Formula & Symmetry & Case & Functional & Calculated band gap [eV] \\
\hline
trigonal GaAl₅N₅P & No. 156 & +1% isotropic strain within the (0001) plane & HSE06 & 0.00 \\